Simulation summary

Crystal	Space group	Theory	Result
defect stannite ZnGa2Se4	I-42m	r²SCAN shifted to the HSE06 gap	n(0) 2.58; high-frequency dielectric constant ε_∞ 6.67; n at 589 nm 2.85; long-wavelength birefringence 0.021; double refraction for 589 nm light 0.038; photon energy hν at the 1 per micron onset of direct absorption 2.16 eV
Ac(OH)S	P3m1	r2SCAN	E_above_hull 0.0 meV atom⁻¹; cohesive energy E_c 5.20 eV/atom; density 6.52 g/cm^3; formation energy with SOC -2.281 eV/atom
Bi3AsTe3S3	R3m	HSE06	calculated band gap E_g 0.4 eV
Ca3PbSe4	Cmmm	r²SCAN+rVV10	m*_DOS (electrons) 0.64 m₀; CB effective density of states at 300 K 1.3e+19 cm^-3; energy of the next conduction band above the lowest one 0.03 eV; m_h 0.84 m₀; valence-band density-of-states effective mass 2.2 m₀; effective density of states in the valence band at 300 K 8e+19 cm^-3
Cs2K3CuAs2	P63/mmc	r²SCAN+rVV10	m*_DOS (electrons) 0.30 m₀; CB effective density of states at 300 K 4.2e+18 cm^-3; energy of the next conduction band above the lowest one 0.43 eV; m_h 1.6 m₀; valence-band density-of-states effective mass 3.8 m₀; effective density of states in the valence band at 300 K 1.8e+20 cm^-3
Tb3O2(SeO3)2Cl	Pnma	r2SCAN	formation enthalpy -2.6 eV/atom
AgSbSe2	C2/c	r²SCAN+rVV10	energy separation between the two highest valence bands 0.28 eV
Ga4BiSb2Te	I-42m	r²SCAN+rVV10	interband imaginary permittivity ε″ at 3 eV 13; interband imaginary permittivity ε″ at 5 eV 10
SrIr3Si2	P6/mmm	r2SCAN	hyperbolic bandwidth 0.00 eV; average interband ε₂ between 800 and 2500 nm 23
MgVPd2	P4/mmm	r2SCAN	bulk modulus B_0 127 GPa
YPtZn11	C2/m	r2SCAN	ε′(633 nm) -11; imaginary part of the dielectric constant at a wavelength of 633 nm 18
Ni3Cu2Ge	Cmmm	r2SCAN	Ni 3d PDOS at E_F (states/eV/Ni atom) 0.44; Cu 3d PDOS at E_F (states/eV/Cu atom) 0.13; Ge 4s PDOS at E_F (states/eV/Ge atom) 0.066; Ge 4p PDOS at E_F (states/eV/Ge atom) 0.24